First-principles data

r²SCAN run on (110) AgZr2Sc2 surface [I4/mmm, no. 139], film thickness 6.7 Å finished: mean nearest-neighbour distance = 2.949 angstrom, extent of the slab's atomic coordinates along the surface normal = 4.518 angstrom, min. internuclear distance = 2.892 angstrom
GGA-PBEsol run on AlFe2B2 [P4/mbm, no. 127], Cd replacing Al (Cd_{Al}), 1 of 6 replaced finished: substitutional energy = 2.83 eV
LDA run on Sn4PbTe5 [C2/m, no. 12], neutral vacancy on the Sn sublattice (V_{Sn}) (site 1 of 2), 30-atom simulation cell, with respect to the elemental phases (remark: doubtful: it includes the strain energy of another functional's geometry) finished: defect formation energy = 1.27 eV
LDA run on (11-20) Pd5Ir surface [P-6m2, no. 187], film thickness 6.8 Å (remark: doubtful: it includes the strain energy of another functional's geometry) finished: γ_surf = 2.43 J m⁻²
r²SCAN run on (100) AlLa2Si surface [P21/m, no. 11], film thickness 5.8 Å finished: WF = 3.30 eV
r²SCAN run on NiAs-type CuSn, Fe replacing Cu (Fe_{Cu}), 1 of 16 replaced finished: substitutional energy = 0.54 eV
r²SCAN+SOC run on ordered Hf0.6Ti0.4C [Immm, no. 71], neutral vacancy on the Hf sublattice (V_{Hf}) (site 2 of 2), 30 atoms per supercell finished: density of states N(E) averaged over approximately E_F ± 0.4 eV = 0.255 states/eV per atom
r²SCAN+rVV10 run on Fe3NiB2 [Fmm2] finished: density of states N(E) averaged over approximately E_F ± 0.4 eV = 0.434 states/eV per atom, DOS spin polarization near E_F = -38.19 %, largest atomic spin magnetic moment = 2.510 μB
rSCAN run on Mg2Cd2HgTe5 [Cm], I substituting for Te (next to 2 Hg and 2 Mg), 1 in 15 (remark: doubtful: it includes the strain energy of another functional's geometry) finished: substitutional energy = 0.57 eV
WC run on chalcopyrite copper aluminum diselenide finished: average electron effective mass = 0.11 m_e
GGA-PBEsol run on Al4MgLi3 [P-4m2, no. 115], neutral vacancy on the Mg sublattice (V_{Mg}), 32 atoms per supercell (remark: doubtful: it relaxed to a cell whose proportions differ from the given one's by over 8%) finished: density of states N(E) averaged over approximately E_F ± 0.4 eV = 0.326 states/eV per atom
r²SCAN+D3(BJ) run on TaCl3Br [Immm, no. 71] finished: length of lattice vector a = 6.858 angstrom, lattice constant b = 8.135 angstrom, c-axis lattice parameter = 9.341 angstrom